First-principles data

RuAl7 (space group P-1) | PET-OMAD-S (machine-learned potential) | lowest ω_opt(Γ) (< 0 if imaginary) 106.4 cm^-1
Mg3HgS4 (space group Cmmm), shear strain of +5.4% between the [100] and [010] directions | HSE06 | lowest ω_opt(Γ) (< 0 if imaginary) 61.38 cm^-1
BaMgAu2Zn2 (space group P-3m1) | MACE-MPA-0 (machine-learned potential) | lowest ω_opt(Γ) (< 0 if imaginary) 47.35 cm^-1
CaVPt2Sn (space group I-4m2) | PET-OMat-S (machine-learned potential) | lowest ω_opt(Γ) (< 0 if imaginary) 73.48 cm^-1
CaPdCuP2 (space group I-4m2) | PBEsol | lowest ω_opt(Γ) (< 0 if imaginary) 96.89 cm^-1 | basal-plane resistivity due to electron-phonon scattering at 300 K 16.88 μΩ-cm | c-axis electron-phonon resistivity at 300 K 12.19 μΩ-cm | electron-phonon interaction constant lambda 0.254 | electronic MFP λ_e (T = 300 K) 12.81 nm
Ti2PdNi3Al2 (space group P-4m2), shear strain of +1.5% between the [001] and [100] directions | PET-OMat-S (machine-learned potential) | lowest ω_opt(Γ) (< 0 if imaginary) 60.32 cm^-1
Al3As2Sb (space group Imm2) | r²SCAN | lowest ω_opt(Γ) (< 0 if imaginary) 81.67 cm^-1 | mean phonon thermal conductivity κ_ph at a temperature of 300 K 48.55 W/m·K | isotopically pure lattice thermal conductivity κ_pure at 300 K, averaged over x, y and z 49.64 W/m·K
Sn3SeS5 (space group P3m1) | PET-MAD-S 1.6+D3(BJ) (machine-learned potential) | lowest ω_opt(Γ) (< 0 if imaginary) 23.27 cm^-1
Ga2Se2Te (space group I41md), uniaxial strain ∥ [001]: -1% | r²SCAN | lowest ω_opt(Γ) (< 0 if imaginary) 45.38 cm^-1 | mean phonon thermal conductivity κ_ph at a temperature of 300 K 3.149 W/m·K | κ_lat ⊥ c at 300 K 3.240 W/m·K | κ_L,c(300 K) 2.969 W/m·K | isotopically pure lattice thermal conductivity κ_pure at 300 K, averaged over x, y and z 3.197 W/m·K
Au2In2TeSe3 (space group C2) | r²SCAN | lowest ω_opt(Γ) (< 0 if imaginary) 26.13 cm^-1
quaternary Heusler MnCoNiSn, (001) in-plane biaxial strain of -1% | r²SCAN | lowest ω_opt(Γ) (< 0 if imaginary) 191.2 cm^-1
BeZnSnPbP4 (space group I-4) | PET-OMat-S (machine-learned potential) | lowest ω_opt(Γ) (< 0 if imaginary) 77.51 cm^-1
Al5P3Sb2 (space group R3m) | r²SCAN | lowest ω_opt(Γ) (< 0 if imaginary) 44.90 cm^-1
BaCaSe2 (space group P63/mmc) | r²SCAN | lowest ω_opt(Γ) (< 0 if imaginary) 52.86 cm^-1
Ti7VC4 (space group R3m) | PBEsol | lowest ω_opt(Γ) (< 0 if imaginary) 205.9 cm^-1
Cs2GeP2 (space group Ibam), (100) in-plane biaxial strain of -2.4% | HSEsol+SOC | lowest ω_opt(Γ) (< 0 if imaginary) 42.54 cm^-1
Al4Nb7Mo (space group I4/mmm) | PBEsol | lowest ω_opt(Γ) (< 0 if imaginary) 62.92 cm^-1
V5Mo2 (space group I4/mmm) | PBEsol | lowest ω_opt(Γ) (< 0 if imaginary) 48.29 cm^-1
Ba2H3Br (space group P-3m1), +3% shear strain between [11-20] and [1-100] | PBEsol | lowest ω_opt(Γ) (< 0 if imaginary) 68.82 cm^-1 | mean clamped-ion dielectric constant 4.563 | directionally averaged long-wavelength refractive index 2.136
BiSbO3 (space group Pna21) | r²SCAN | lowest ω_opt(Γ) (< 0 if imaginary) 34.28 cm^-1 | mean clamped-ion dielectric constant 4.940 | directionally averaged long-wavelength refractive index 2.223
CsNa2RhCl6 (space group R-3), 6 GPa | r²SCAN | lowest ω_opt(Γ) (< 0 if imaginary) 58.50 cm^-1 | mean clamped-ion dielectric constant 3.259 | directionally averaged long-wavelength refractive index 1.805 | signed birefringence (n_ε − n_ω) -0.064
HgSbAs (space group R3m) | PET-OMat-S (machine-learned potential) (remark: doubtful: it relaxed to a cell whose proportions differ from the given one's by over 8%) | lowest ω_opt(Γ) (< 0 if imaginary) 32.54 cm^-1
MgCd2Hg2Se5 (space group I-4m2), -1.2% uniaxial strain along [110] | MACE-MPA-0 (machine-learned potential) | lowest ω_opt(Γ) (< 0 if imaginary) 16.54 cm^-1
BaIn2 (space group P6/mmm) | PET-OMat-S (machine-learned potential) | lowest ω_opt(Γ) (< 0 if imaginary) -31.42 cm^-1